formula & system & theory & remark & result \\
\hline
amorphous multicomponent oxide with In, Ga and Zn cations in a mole ratio of 3:2:1 & O atom (bonded to 1 In, 1 Ga and 1 Zn at 1.84 to 2.00 Å), defect-free, quenched sample 1 & LAK on r²SCAN geometries & such values missed their lab check; a learned potential made the glass & NQCC C_Q for ¹⁷O 5.05 MHz \\
amorphous multicomponent oxide with In, Ga and Zn cations in a mole ratio of 1:2:1 & O atom (bonded to 3 Ga and 1 Zn; 3.45 Å from the defect) at an O vacancy holding one H (charge -1; as H on metal; the missing O was bonded to 3 Ga; nearest metals Ga at 1.4 Å, Zn at 2.0 Å, Ga at 2.3 Å, Zn at 3.0 Å and Ga at 3.2 Å) & LAK on r²SCAN geometries & such values missed their lab check; a learned potential made the glass; metals trap two of the electrons, and in HSE06 such forms are almost never as stable as charge +1; the sign means little, as η is near 1 & NQCC C_Q for ¹⁷O -2.12 MHz \\
a-InGaZnO$_{4}$ & O atom (bonded to 2 In, 1 Ga and 1 Zn; 2.65 Å from the defect) at interstitial H (charge +1; as a hydroxyl; nearest metals Zn at 2.5 Å, Zn at 2.5 Å, In at 2.6 Å, In at 2.8 Å and In at 3.1 Å) & HSE06 on r²SCAN geometries & such values missed their lab check; a learned potential made the glass; includes a lasting rearrangement of the glass & NQCC C_Q for ¹⁷O -3.41 MHz \\
amorphous In-Ga-Zn oxide (In:Ga:Zn = 3:1:1) & O atom (bonded to 2 In and 1 Ga; 3.76 Å from the defect) at interstitial H (charge +1; as a hydroxyl; nearest metals Zn at 2.4 Å, Zn at 2.4 Å, In at 2.6 Å, Zn at 2.8 Å and Zn at 2.9 Å) & HSE06 on r²SCAN geometries & such values missed their lab check; a learned potential made the glass & NQCC C_Q for ¹⁷O -3.98 MHz \\
amorphous In-Ga-O with In:Ga = 1:1 & O atom (bonded to 1 In and 2 Ga; 2.75 Å from the defect) at an O vacancy holding one H (charge +1; as H on metal; the missing O was bonded to 3 In and 1 Ga; nearest metals Ga at 1.8 Å, In at 2.3 Å, In at 2.4 Å, Ga at 3.2 Å and In at 3.3 Å) & DFT-r2SCAN & such values missed their lab check; a learned potential made the glass & NQCC C_Q for ¹⁷O 5.49 MHz; quadrupolar asymmetry 0.28 \\
amorphous In-Ga-Zn oxide (In:Ga:Zn = 1:3:2) & O atom (bonded to 2 Ga and 1 Zn; 3.09 Å from the defect) at an O vacancy holding one H (charge -1; as H on metal; the missing O was bonded to 1 Ga and 3 Zn; nearest metals Ga at 1.6 Å, Zn at 1.6 Å, Ga at 2.0 Å, Ga at 3.2 Å and Ga at 3.3 Å) & DFT-r2SCAN & such values missed their lab check; a learned potential made the glass; it may ionize in a larger cell; metals trap two of the electrons, and in HSE06 such forms are almost never as stable as charge +1 & NQCC C_Q for ¹⁷O 4.11 MHz; quadrupolar asymmetry 0.45 \\
amorphous In-Zn-O with In:Zn = 1:3 & O atom (bonded to 1 In and 3 Zn at 1.96 to 2.13 Å) (the lower in coupling of 2 such), defect-free, quenched sample 4 & LAK on r²SCAN geometries & such values missed their lab check; a learned potential made the glass & NQCC C_Q for ¹⁷O -3.49 MHz \\
amorphous In-Ga-Zn oxide (In:Ga:Zn = 1:1:4) & O atom (bonded to 1 In, 1 Ga and 2 Zn; 2.78 Å from the defect) at an O vacancy (charge +2; the missing O was bonded to 1 In and 3 Zn; nearest metals In at 2.0 Å, Zn at 2.4 Å, Zn at 2.4 Å, Zn at 2.5 Å and Zn at 3.1 Å) & HSE06 on r²SCAN geometries & such values missed their lab check; a learned potential made the glass & NQCC C_Q for ¹⁷O 3.64 MHz \\
amorphous Ga-Zn-O with Ga:Zn = 1:2 & O atom (bonded to 1 Ga and 3 Zn; 3.40 Å from the defect) at interstitial H (charge -1; as a hydroxyl; nearest metals Zn at 2.3 Å, Zn at 2.4 Å, Ga at 2.6 Å, Ga at 2.6 Å and Ga at 2.9 Å) & DFT-r2SCAN & such values missed their lab check; a learned potential made the glass; metals trap two of the electrons, and in HSE06 such forms are almost never as stable as charge +1 & NQCC C_Q for ¹⁷O 2.02 MHz; quadrupolar asymmetry 0.09 \\
amorphous In-Ga-Zn oxide (In:Ga:Zn = 4:1:1) & O atom (bonded to 1 In and 2 Ga at 1.83 to 2.11 Å), defect-free, quenched sample 2 & HSE06 on r²SCAN geometries & such values missed their lab check; a learned potential made the glass & NQCC C_Q for ¹⁷O 4.51 MHz \\
amorphous multicomponent oxide with In, Ga and Zn cations in a mole ratio of 5:1:6 & O atom (bonded to 2 In and 1 Zn; to 2 In and 2 Zn without the defect; 1.87 Å from the defect) at interstitial H (charge -1; as a hydroxyl; nearest metals Zn at 2.3 Å, Zn at 2.4 Å, Zn at 2.8 Å, Zn at 2.8 Å and In at 2.8 Å) & DFT-r2SCAN & such values missed their lab check; a learned potential made the glass; it may ionize in a larger cell; metals trap two of the electrons, and in HSE06 such forms are almost never as stable as charge +1; includes a lasting rearrangement of the glass; the sign means little, as η is near 1 & NQCC C_Q for ¹⁷O -3.97 MHz; quadrupolar asymmetry 0.96 \\
a-Ga$_{2}$O$_{3}$ & O atom (bonded to 3 Ga; 3.25 Å from the defect) at an O vacancy (charge 0; the missing O was bonded to 3 Ga; nearest metals Ga at 1.6 Å, Ga at 1.6 Å, Ga at 1.9 Å, Ga at 3.4 Å and Ga at 3.5 Å) & HSE06 on r²SCAN geometries & such values missed their lab check; a learned potential made the glass & NQCC C_Q for ¹⁷O 5.47 MHz \\
amorphous multicomponent oxide with In, Ga and Zn cations in a mole ratio of 1:1:2 & O atom (neighbours Ga at 1.89 Å (which has 4 O), Zn at 1.97 Å (5 O), Zn at 2.06 Å (4 O), In at 2.63 Å (6 O); 2.02 Å from the defect) at an O vacancy (charge +2; the missing O was bonded to 2 In and 2 Zn; nearest metals Zn at 2.0 Å, In at 2.4 Å, In at 2.4 Å, Zn at 3.0 Å and Ga at 3.4 Å) & DFT-r2SCAN & such values missed their lab check; a learned potential made the glass; includes a lasting rearrangement of the glass & NQCC C_Q for ¹⁷O -3.54 MHz; quadrupolar asymmetry 0.38 \\
amorphous multicomponent oxide with In, Ga and Zn cations in a mole ratio of 2:2:1 & O atom (bonded to 2 In and 1 Ga at 1.82 to 2.11 Å), defect-free, quenched sample 6 & r²SCAN with semicore states & such values missed their lab check; a learned potential made the glass & NQCC C_Q for ¹⁷O 4.96 MHz \\
amorphous multicomponent oxide with In, Ga and Zn cations in a mole ratio of 5:1:3 & O atom (bonded to 3 In and 1 Zn; 2.51 Å from the defect) at interstitial H (charge -1; as a hydroxyl; nearest metals Zn at 2.5 Å, Zn at 2.6 Å, Zn at 2.6 Å, In at 2.9 Å and In at 2.9 Å) & DFT-r2SCAN & such values missed their lab check; a learned potential made the glass; metals trap two of the electrons, and in HSE06 such forms are almost never as stable as charge +1; includes a lasting rearrangement of the glass & NQCC C_Q for ¹⁷O 1.82 MHz; quadrupolar asymmetry 0.42 \\
a-In$_{2}$O$_{3}$ & O atom (bonded to 4 In at 2.09 to 2.46 Å), defect-free, quenched sample 2 & HSE06 on r²SCAN geometries & such values missed their lab check; a learned potential made the glass & NQCC C_Q for ¹⁷O -3.31 MHz \\
amorphous multicomponent oxide with In, Ga and Zn cations in a mole ratio of 3:1:2 & O atom (bonded to 1 In and 3 Zn at 2.00 to 2.10 Å), defect-free, quenched sample 3 & DFT-r2SCAN & such values missed their lab check; a learned potential made the glass & NQCC C_Q for ¹⁷O -2.54 MHz; quadrupolar asymmetry 0.88 \\
amorphous multicomponent oxide with In, Ga and Zn cations in a mole ratio of 2:3:1 & O atom (bonded to 1 In and 2 Ga; 3.28 Å from the defect) at an O vacancy (charge +2; the missing O was bonded to 1 In, 2 Ga and 1 Zn; nearest metals Ga at 1.9 Å, Ga at 2.2 Å, Zn at 2.3 Å, In at 2.7 Å and Ga at 3.0 Å) & DFT-r2SCAN & such values missed their lab check; a learned potential made the glass & NQCC C_Q for ¹⁷O 5.80 MHz; quadrupolar asymmetry 0.74 \\
amorphous multicomponent oxide with In, Ga and Zn cations in a mole ratio of 4:2:3 & O atom (bonded to 1 In and 2 Ga; 3.01 Å from the defect) at an O vacancy (charge 0; the missing O was bonded to 1 In, 1 Ga and 1 Zn; nearest metals Ga at 1.6 Å, Zn at 1.7 Å, In at 2.3 Å, In at 3.0 Å and Zn at 3.1 Å) & DFT-r2SCAN & such values missed their lab check; a learned potential made the glass & NQCC C_Q for ¹⁷O 5.29 MHz; quadrupolar asymmetry 0.78 \\
amorphous multicomponent oxide with In, Ga and Zn cations in a mole ratio of 1:3:6 & O atom (bonded to 2 Ga and 1 Zn; 3.04 Å from the defect) at an O vacancy holding two H (charge 0; as two H on metals; the missing O was bonded to 1 Ga and 3 Zn; nearest metals Ga at 1.9 Å, Zn at 2.0 Å, Zn at 2.0 Å, Zn at 2.3 Å and Ga at 3.4 Å) & HSE06 on r²SCAN geometries & such values missed their lab check; a learned potential made the glass & NQCC C_Q for ¹⁷O 4.90 MHz \\
amorphous In-Zn-O with In:Zn = 1:1 & O atom (bonded to 3 In and 1 Zn; 2.80 Å from the defect) at an O vacancy (charge 0; the missing O was bonded to 2 In and 2 Zn; nearest metals Zn at 1.6 Å, In at 2.0 Å, Zn at 2.1 Å, In at 2.3 Å and Zn at 3.4 Å) & LAK on r²SCAN geometries & such values missed their lab check; a learned potential made the glass; it may ionize in a larger cell & NQCC C_Q for ¹⁷O -2.62 MHz \\
amorphous multicomponent oxide with In, Ga and Zn cations in a mole ratio of 2:1:1 & O atom (bonded to 1 In, 1 Ga and 1 Zn; 2.69 Å from the defect) at interstitial H (charge +1; as a hydroxyl; nearest metals Zn at 2.4 Å, In at 2.6 Å, Zn at 2.6 Å, Ga at 2.7 Å and In at 2.8 Å) & HSE06 on r²SCAN geometries & such values missed their lab check; a learned potential made the glass; includes a lasting rearrangement of the glass & NQCC C_Q for ¹⁷O 5.77 MHz \\
amorphous multicomponent oxide with In, Ga and Zn cations in a mole ratio of 2:1:2 & O atom (bonded to 3 In and 1 Zn at 2.00 to 2.39 Å), defect-free, quenched sample 4 & DFT-r2SCAN & such values missed their lab check; a learned potential made the glass & NQCC C_Q for ¹⁷O 2.09 MHz; quadrupolar asymmetry 0.27 \\
amorphous In-Zn-O with In:Zn = 1:2 & O atom (bonded to 1 In and 3 Zn; to 2 In and 3 Zn without the defect; 2.69 Å from the defect) at interstitial H (charge -1; as H on metal; nearest metals Zn at 1.5 Å, In at 2.2 Å, Zn at 2.5 Å, In at 2.6 Å and Zn at 2.8 Å) & HSE06 on r²SCAN geometries & such values missed their lab check; a learned potential made the glass; usually not the lowest form at this charge; includes a lasting rearrangement of the glass & NQCC C_Q for ¹⁷O 3.74 MHz \\